DFT results

## gaseous PO2⁺, singlet, cation of: phosphorus dioxide
ωB97X-D3(BJ) results
P–O distance (center to ligand): 1.428 Å
angle subtended at P by two O atoms: 180 degrees

## gaseous POCl2, name: dichlorooxophosphorus
ωB97X-D3(BJ) results
P–O interatomic distance: 1.466 Å
P–Cl distance (center to ligand): 2.022 Å
angle subtended at P by two Cl atoms: 103 degrees
θ(Cl–P–O): 115 degrees

## gaseous POCl3, name: phosphoryl chloride
ωB97X-D3(BJ) results
P–O interatomic distance: 1.450 Å
P–Cl distance (center to ligand): 1.993 Å
angle subtended at P by two Cl atoms: 103 degrees
θ(Cl–P–O): 115 degrees

## gaseous P(OH)3⁺, doublet, cation of: trihydroxyphosphine
ωB97X-D3(BJ) results
P–O distance (center to ligand): 1.553 Å
angle subtended at P by two O atoms: 108 degrees

## second transition state in the aqueous cleavage of the P-O bond of PO(OH)2-OSi(OH)3 (a cluster model of phosphosilicate glass) by acid hydrolysis with H3O⁺, 3 further explicit waters, etchant at 1 mol/L, associative path; at this point: P-O breaks and 2 H transfers
B3LYP-D4/C-PCM results
P–O distance to the leaving group: 2.014 Å
imaginary frequency (absolute value): 314 1/cm

## gaseous PO2I⁻, doublet, anion of: iododioxophosphorus
ωB97X-D3(BJ) results
P–O distance (center to ligand): 1.486 Å
P–I interatomic distance: 2.653 Å
θ(I–P–O): 107 degrees
angle subtended at P by two O atoms: 125 degrees

## gaseous POBr3⁺, doublet, cation of: tribromooxophosphorus
ωB97X-D3(BJ) results
P–O interatomic distance: 1.542 Å
length of the shortest bond between central P and ligand Br: 2.096 Å
longest center-to-ligand P–Br distance: 2.129 Å
smallest Br–P–Br valence angle: 110 degrees
largest angle subtended at P by two Br atoms: 113 degrees
smallest Br–P–O valence angle: 91 degrees

## gaseous PO2Cl, name: chlorodioxophosphorus
ωB97X-D3(BJ) results
P–O distance (center to ligand): 1.449 Å
P–Cl interatomic distance: 1.973 Å
θ(Cl–P–O): 113 degrees
angle subtended at P by two O atoms: 134 degrees

## the intermediate in the aqueous cleavage of the P-O bond of [PH(O)2-OPH(O)2]²⁻ by water, 3 further explicit waters, in pure water, associative path; at this point: adduct
B3LYP-D4/C-PCM results
remark: continuum solvation is poor at so high a charge
P–O distance to the leaving group: 1.838 Å

## first transition state in the aqueous cleavage of the P-O bond of PO(OH)2-OPO(OH)2 (a cluster model of phosphosilicate glass) by HF, 3 further explicit waters, etchant at 1 mol/L, associative path; at this point: P-F forms and H transfer
B3LYP-D4/C-PCM results
P–O distance to the leaving group: 1.653 Å
imaginary frequency (absolute value): 184 1/cm
r(P–F, forming): 2.093 Å
angle between the forming bond and the leaving-group bond: 170 degrees

## gaseous P(O)H2, name: dihydridooxophosphorus
ωB97X-D3(BJ) results
P–O interatomic distance: 1.493 Å
P–H distance (center to ligand): 1.418 Å
angle subtended at P by two H atoms: 102 degrees
θ(H–P–O): 114 degrees

## second transition state in the aqueous cleavage of the P-O bond of PO(OH)2-OSi(OH)3 (a cluster model of phosphosilicate glass) by HF2⁻, 3 further explicit waters, etchant at 1 mol/L, associative path; at this point: P-O breaks and 3 H transfers
B3LYP-D4/C-PCM results
P–O distance to the leaving group: 2.061 Å
imaginary frequency (absolute value): 165 1/cm

## gaseous POBr, name: bromooxophosphorus
ωB97X-D3(BJ) results
P–O interatomic distance: 1.459 Å
P–Br interatomic distance: 2.228 Å
θ(Br–P–O): 109 degrees

## gaseous PO2H, name: hydridodioxophosphorus
ωB97X-D3(BJ) results
P–O distance (center to ligand): 1.451 Å
P–H interatomic distance: 1.402 Å
θ(H–P–O): 113 degrees
angle subtended at P by two O atoms: 135 degrees

## aqueous [P(O)(OH)2-OP(O)2(OH)]⁻, starting species, no attack yet on the dash-marked bond
B3LYP-D4/C-PCM results
P–O distance to the leaving group: 1.592 Å

## gaseous P(OMe)2⁻, singlet, anion of: dimethoxophosphorus
ωB97X-D3(BJ) results
P–O distance (center to ligand): 1.720 Å
angle subtended at P by two O atoms: 99 degrees